Calculated properties

Crystal & System & Functional & Remark & Result \\
\hline
Ru(0001)-(2×2) with 0.25 ML of O in hcp sites & surface Ru atom (bonded to 9 Ru, and to N of the adsorbate; 1.1 Å below the adsorbate-free surface's top heavy atom) beside intact adsorbed SiH3(NMe2), θ = 0.99 nm⁻² & r2SCAN ΔSCF on r2SCAN+rVV10 geometries & its lab check passed, but had no case like this; at best metastable, as a reacted form is lower & ruthenium 3d5/2 electron binding energy below the Fermi level after calibration against a single experimental peak 279.62 eV; binding energy offset of the ruthenium 3d5/2 photoemission peak from the substrate's own peak -0.38 eV; Ru 3d5/2 XPS shift due to initial-state effects, measured from the substrate's own peak -0.33 eV; Ru 3d5/2 XPS shift due to final-state effects, measured from the substrate's own peak -0.05 eV \\
bare, unpassivated (110) RuAl & surface Ru atom (bonded to 6 Al and 4 Ru, and to Cl of the adsorbate; level with the adsorbate-free surface's top heavy atom; one of 3 alike) beside reacted SiCl4 (split into Cl2Si (on Ru) and 2 × Cl (on Al and Ru)), θ = 1.00 nm⁻² & RPBE ΔSCF on r2SCAN+rVV10 geometries & its lab check passed, but had no case like this; its calibration, in a metal, may not carry over; other products may be lower & ruthenium 3d5/2 electron binding energy below the Fermi level after calibration against a single experimental peak 278.67 eV \\